First-principles data

[DFT (r2SCAN)] Ru (P63/mmc), Si-Cl pair (Si on Ru's site and Cl off-centre on a vacant Ru site), 96-site supercell (remark: not checked against measurements; may include binding to the vacancy beside Cl; the interaction reaches far, so further shells and periodic images may matter; only an order of magnitude, with no vibrational entropy): equilibrium log₁₀[c_pair/(c_1 c_2)] in dilute solution at 100 °C (c_1 and c_2 for unpaired atoms, all concentrations per host atom) = 4.8, equilibrium log₁₀[c_pair/(c_1 c_2)] in dilute solution at 400 °C (c_1 and c_2 for unpaired atoms, all concentrations per host atom) = 3.0
[DFT (r2SCAN)] Cu (Fm-3m), Co-Ti pair (Co on Cu's site and Ti on Cu's site), 108-site supercell (remark: not checked against measurements; the functionals find different magnetic states; a lower filling of the d orbitals may be missing; only an order of magnitude, with no vibrational entropy): equilibrium log₁₀[c_pair/(c_1 c_2)] in dilute solution at 100 °C (c_1 and c_2 for unpaired atoms, all concentrations per host atom) = 3.2, equilibrium log₁₀[c_pair/(c_1 c_2)] in dilute solution at 400 °C (c_1 and c_2 for unpaired atoms, all concentrations per host atom) = 2.3